At the PET-OMat-S (machine-learned potential) level, Ta2Si5C7 (R3m) (remark: without LO-TO splitting) shows a top zone-centre optical mode of 836 cm⁻¹.
According to DFT-PBEsol, Sr2AuAsO6 (C2/m) (remark: without LO-TO splitting) has a top zone-centre optical mode of 705 cm⁻¹.
According to DFT-PBEsol, Hf2FeCu (P4/mmm) (remark: without LO-TO splitting) has a top zone-centre optical mode of 199 cm⁻¹.
According to rVV10, C4H10Se (P21) (remark: without LO-TO splitting) has a top zone-centre optical mode of 3026 cm⁻¹.